First-principles data

## hexagonal SrZn₅ (112̄0) [P6/mmm]
r²SCAN results
work function Φ: 3.67 eV